When Mg incorporated on the Si sublattice in α-quartz SiO₂ (space group P3₂21) (charge -1, spin 1/2, about C1 symmetry, nucleus: Mg with 4 O at 1.84 to 2.01 Å, part of the defect, 2.01 Å from the atom with the most spin) is calculated with DD-PBE0 on HSE06 geometries (remark: HSE06, which gave the structure, may spread the hole too far), the magnesium-25 quadrupole coupling constant eQV_zz/h is 19.5 MHz and the net unpaired spin inside the atomic Voronoi polyhedron is -0.005 electrons.
When the reaction Ir(MeCp)(cod)* → Ir(MeCp)* + cod* on Ir(211) (cod: 1,5-cyclooctadiene) is calculated with optB88-vdW//rev-vdW-DF2 (remark: this method puts whole depositions too far uphill), the energy change of the surface reaction, each species adsorbed on its own is -1.47 eV.
When Au2Be (space group I4/mmm) (r2SCAN structure) is calculated with HSE06 + Boltzmann transport with a constant mean free path (remark: not checked against measurements), the orbital contribution to the transverse MR ratio (3-axis avg., B·λ = 100 T·nm) is 1.3 %, the orbital contribution to the transverse MR ratio (3-axis avg., B·λ = 1000 T·nm) is 28 %, the longitudinal orbital magnetoresistance Δρ/ρ at Bℓ = 100 T nm, averaged over three axes is 0.45 % and the longitudinal orbital magnetoresistance Δρ/ρ at Bℓ = 1000 T nm, averaged over three axes is 8.1 %.
When ferroelectric t-PbTiO₃(001) (P4mm) between (001)-oriented platinum plates with no voltage across them (17 cation planes thick, ending in TiO2, at -2% biaxial strain, fcc Pt strained to fit the film, abrupt single-domain model) is calculated with PBEsol with a finer k-mesh on r2SCAN+rVV10 geometries (remark: the same calculation in r2SCAN+rVV10 missed its lab check; includes any change in the interface's bonding), the change in the interfacial barrier EC − EF on ferroelectric switching (P away from minus toward the electrode) is -0.19 eV.
When gaseous CoBr (name: cobalt monobromide) is calculated with binary-encounter-Bethe (BEB) theory on Hartree-Fock orbitals with an ωB97M-V threshold (remark: not checked against measurements; its ionization threshold is unsure; Hartree-Fock's electronic state may differ from DFT's), the total cross section for ionization by electron impact at 70 eV is 7.48 Å², the total cross section for ionization by electron impact at 100 eV is 7.07 Å², the total cross section for ionization by electron impact at 200 eV is 5.55 Å², the total cross section for ionization by electron impact at 500 eV is 3.35 Å² and the total cross section for ionization by electron impact at 1000 eV is 2.08 Å².
We ran r2SCAN+rVV10 on the band of the rock of CH2 bonded to C and S (mixed with the rock of CH3 bonded to C; one mode per cell) at the reacting site after the step OH* + EtSH → SEt* + H2O on (1̄11) facet of monoclinic HfO₂ hydroxylated to 2.3 terminal and 2.3 bridging OH sites per nm² (1.3 nm² cell) (remark: such values missed their lab check in r2SCAN+rVV10; the product may have lower forms) and found that its ν̃_harm is 767 1/cm and its harmonic frequency ω of the deuterated analog (D for H) is 569 1/cm.
We ran rev-vdW-DF2 on the Si-terminated C49-TiSi₂(021) slab (cell edges a < c < b) with adsorbed H₂O and found that its ΔZPE of adsorption is 0.08 eV, its net Bader charge of the adsorbate is -0.04 e, its ΔWF on adsorption, 1.36 nm² per adsorbate is -0.29 eV and its highest-frequency harmonic mode of the adsorbate is 3610 1/cm.
When Ru(EtCp)(dmpd) adsorbed on Ru(0001) precovered with 0.6 dmpd per nm² (1.59 nm² cell, dmpd: 2,4-dimethylpentadienyl) is calculated with optB88-vdW//rev-vdW-DF2 (remark: the same calculation in rev-vdW-DF2 missed its lab check on clean surfaces), the adsorption energy (negative values indicate binding) is -1.33 eV.
When InGaZnO₄ (amorphous, initially bare) after HBr adsorption to a surface coverage of 6.0 per square nanometer (1.16 nm² cell) is calculated with r2SCAN+rVV10 (remark: a rebuilt layer, which a real surface needn't reach; one patch of a glass that a learned potential made), the change in vacuum level on surface modification, aligned to the potential in the slab interior is 0.67 eV.
When a surface O atom (bonded to 2 Al, and to Si of the adsorbate; accepting an H bond from O; 0.1 Å above the adsorbate-free surface's top heavy atom) beside the adsorbed product of the step O-H* + SiH2Cl2 → O-SiH2Cl* + HCl on hydroxylated α-Al2O3(0001), with 15.3 bridging OH per nm² (coverage 0.73 per nm²) is calculated with r2SCAN+rVV10 (remark: the product may have lower forms), the smallest bond length d(O–Al) is 1.86 Å, the O-Al bond length (max) is 2.06 Å, the surface–adsorbate O–Si bond length is 1.61 Å and the H-to-acceptor distance in the hydrogen bond received from oxygen is 2.23 Å.
We ran r2SCAN on HSE06 geometries on P incorporated on the Si sublattice complexed with a H interstitial in β-Si₃N₄ (charge +1, spin 1/2, about C1 symmetry) (remark: this charge is never the stable one) and found that its sum of H atomic spin populations is 0.80 electrons, its sum of N atomic spin populations is 0.20 electrons, its sum of P atomic spin populations is 0.00 electrons and its sum of Si atomic spin populations is 0.00 electrons.
We ran PBEsol on monoclinic HfO₂, space group P21/c, doped with praseodymium (12.5% of cation sites) and containing 3.12% compensating oxygen vacancies (stress-free, one quasi-random Hf28Pr4O62 cell) and found that its average clamped static dielectric constant is 18.8, its lowest eigenvalue of the clamped static dielectric tensor is 16.2, its intermediate principal static dielectric constant at constant strain is 19.3 and its highest principal static k value at fixed strain is 21.0.